Calculated properties

Q: What does r2SCAN+SOC give for BaCaCuZn4Ge3 (space group P-4m2)?
A: The electronic density of states near the Fermi level (within about 0.4 eV) is 0.308 states/eV per atom.

Task: estimate the PBEsol result for Hf₈Ir₄As₃P (space group Cm).
Answer: electronic density of states near the Fermi level (within about 0.4 eV) 0.604 states/eV per atom

Q: What does r2SCAN+rVV10+SOC give for Pt3PbSb2 (space group Cmcm)?
A: The electronic density of states near the Fermi level (within about 0.4 eV) is 0.439 states/eV per atom.

Q: What does mBEEF give for Mn5FeCo6 (space group Cmmm)?
A: The electronic density of states near the Fermi level (within about 0.4 eV) is 0.714 states/eV per atom, the spin polarization near the Fermi level is 57.31 % and the maximum site-projected spin moment is 3.230 μB.

Q: What does r²SCAN give for SrTiNiAs₂ (space group C2)?
A: The electronic density of states near the Fermi level (within about 0.4 eV) is 0.582 states/eV per atom, the spin polarization near the Fermi level is 2.54 %, the maximum site-projected spin moment is 0.374 μB and the energy relative to the I-4m2 ordering is 102.2 meV per atom.

Task: estimate the r²SCAN result for BaVNiAs2 (space group I-4m2) (spins up-up-down).
Answer: electronic density of states near the Fermi level (within about 0.4 eV) 0.470 states/eV per atom, spin polarization near the Fermi level 13.41 %, maximum site-projected spin moment 1.604 μB and energy relative to the ferromagnetically initialized solution -0.140 meV per V atom

Task: estimate the optB86b-vdW result for Zr2TiCo3Cu6 (space group Fmmm).
Answer: electronic density of states near the Fermi level (within about 0.4 eV) 0.400 states/eV per atom

Q: What does LDA give for UIrSi (space group Pnma) ((001) plane strained biaxially by +1.5%)?
A: The electronic density of states near the Fermi level (within about 0.4 eV) is 1.861 states/eV per atom, the spin polarization near the Fermi level is 37.19 % and the maximum site-projected spin moment is 0.910 μB.

Q: What does mBEEF give for LaRuRhPt3 (space group Imma)?
A: The electronic density of states near the Fermi level (within about 0.4 eV) is 0.871 states/eV per atom.

Task: estimate the PBEsol result for V₄Cd₅O₁₂ (space group C2/c).
Answer: electronic density of states near the Fermi level (within about 0.4 eV) 0.523 states/eV per atom, spin polarization near the Fermi level 91.80 % and maximum site-projected spin moment 1.176 μB

Q: What does LDA+SOC give for TiRuAl (space group Amm2) (+3% uniaxial strain along [001])?
A: The electronic density of states near the Fermi level (within about 0.4 eV) is 1.022 states/eV per atom.

Task: estimate the PBEsol+SOC result for Ru₃PtPdNi₇ (space group Pmmm) (with the lattice vectors of Fe₃PtPdNi₇).
Answer: electronic density of states near the Fermi level (within about 0.4 eV) 1.662 states/eV per atom

Task: estimate the LDA result for Zn₃Hg₃Se₅Te (space group C2/m).
Answer: electronic density of states near the Fermi level (within about 0.4 eV) 0.277 states/eV per atom

Task: estimate the rVV10 result for NbHfPt2Se8 (space group C2/m).
Answer: electronic density of states near the Fermi level (within about 0.4 eV) 0.338 states/eV per atom, Hill shear modulus 25.14 GPa, E_VRH 62.82 GPa and Poisson's ratio from the Hill-averaged bulk and shear moduli 0.249

Task: estimate the PBEsol result for Mn2Pd12BiSb (space group I4/mmm) (spins ferromagnetic).
Answer: electronic density of states near the Fermi level (within about 0.4 eV) 0.668 states/eV per atom, spin polarization near the Fermi level 11.14 % and maximum site-projected spin moment 3.884 μB

Task: estimate the r²SCAN result for Hg₃Be₄S₃Te₄ (space group R3m).
Answer: electronic density of states near the Fermi level (within about 0.4 eV) 0.079 states/eV per atom

Task: estimate the HISS+SOC result for TaNbW₂Co₈ (space group P3m1).
Answer: electronic density of states near the Fermi level (within about 0.4 eV) 0.628 states/eV per atom

Task: estimate the PBEsol result for Zr₈Fe₃Pt (space group C222) (strained +2.4% in shear between [001] and [010]).
Answer: electronic density of states near the Fermi level (within about 0.4 eV) 1.140 states/eV per atom, strain-induced change in total energy 0.452 meV per atom and shear stress 0.315 GPa

Task: estimate the HSE06 result for CrPt2Cd (space group P4/mmm) (-1.2% uniaxial strain along [110]) (remark: doubtful: the run may have ended in a false, metastable or unconverged electronic or spin state).
Answer: electronic density of states near the Fermi level (within about 0.4 eV) 0.489 states/eV per atom and maximum site-projected spin moment 3.296 μB

Q: What does mBEEF give for Ag₃AuSb₄Te₄ (space group P1) (Cm site ordering)?
A: The electronic density of states near the Fermi level (within about 0.4 eV) is 0.290 states/eV per atom.

In the lab, NiO (Fm-3m) shows an ordered moment of 1.81 μB (single crystal, for Ni, form factor extrapolated to Q = 0, neutron diffraction).
Task: estimate the LDA (VWN) result for cubic nickel(II) oxide (remark: doubtful).
Answer: electronic density of states near the Fermi level (within about 0.4 eV) 1.091 states/eV per atom and maximum site-projected spin moment 0.295 μB

Task: estimate the r²SCAN result for Ta₂CoIrGe₂ (space group Pmc2₁) ((100) plane strained biaxially by +2.4%) (remark: doubtful: the average over energy may be far from the value at the Fermi level itself, and can even change the other way).
Answer: electronic density of states near the Fermi level (within about 0.4 eV) 0.384 states/eV per atom

Q: What does HLE17 give for Cu₄AlInS₆ (space group Cm) (under uniaxial strain of +1% in the [001] direction)?
A: The electronic density of states near the Fermi level (within about 0.4 eV) is 0.573 states/eV per atom.

Q: What does PBEsol give for GeSi10C5 (space group P3m1) (at 8 GPa)?
A: The electronic density of states near the Fermi level (within about 0.4 eV) is 0.272 states/eV per atom.

Task: estimate the r²SCAN result for Ti₃Rh₆Fe₂Ir (space group C2/m).
Answer: electronic density of states near the Fermi level (within about 0.4 eV) 0.678 states/eV per atom, spin polarization near the Fermi level -19.51 % and maximum site-projected spin moment 3.357 μB

Task: estimate the PBEsol result for Al₅N₃PAs (space group C222).
Answer: electronic density of states near the Fermi level (within about 0.4 eV) 0.056 states/eV per atom and energy relative to the Imm2 ordering -0.443 meV per atom

Q: What does PBEsol give for PtSiGe (space group P4/nmm)?
A: The electronic density of states near the Fermi level (within about 0.4 eV) is 0.343 states/eV per atom.

Q: What does r²SCAN give for Y₆Ru₄ZnCd (space group P4/mmm) (under uniaxial strain of -1.5% in the [001] direction)?
A: The electronic density of states near the Fermi level (within about 0.4 eV) is 0.602 states/eV per atom and the axial stress under uniaxial loading (tensile positive) is -1.108 GPa.

Task: estimate the PBEsol result for SnCo₂SeS₂ (space group C2/m).
Answer: electronic density of states near the Fermi level (within about 0.4 eV) 0.588 states/eV per atom, Hill shear modulus 44.09 GPa, E_VRH 112.9 GPa, Poisson's ratio from the Hill-averaged bulk and shear moduli 0.280, longitudinal sound speed in the polycrystalline material 4.728 km/s and isotropic aggregate VS 2.612 km/s

Q: What does r2SCAN+D3(BJ) give for Zr₃Nb₂Se₁₀ (space group C2/m)?
A: The electronic density of states near the Fermi level (within about 0.4 eV) is 0.336 states/eV per atom.

Task: estimate the r²SCAN result for WCoGe (space group Pnma) (with the lattice vectors of TiCoGe).
Answer: electronic density of states near the Fermi level (within about 0.4 eV) 0.684 states/eV per atom

Task: estimate the PBEsol result for Mn₂Au₅ (space group C2/m) (FM spin arrangement).
Answer: electronic density of states near the Fermi level (within about 0.4 eV) 0.373 states/eV per atom, spin polarization near the Fermi level -19.42 % and maximum site-projected spin moment 3.812 μB